{"formula": "monoclinic Sr2IrCdIn", "sg": "Cm, no. 8", "xc": "optB88-vdW", "remark": "doubtful: it includes the strain energy of another functional's geometry", "energy of mixing from Sr2IrCd2 and Sr2IrIn2 in the C2/m structure [meV/atom]": 6.481}